[r2SCAN+rVV10] bare hexagonal La2O3(0001), surface O atom (bonded to 4 La; 0.8 Å below the adsorbate-free surface's top heavy atom) beside reacted HCOOH (split into CHO2 (on La) and H (on O)), coverage 0.83 per nm² (remark: other products may be lower): shortest bond length O-La = 2.31 Å, longest bond length O-La = 2.67 Å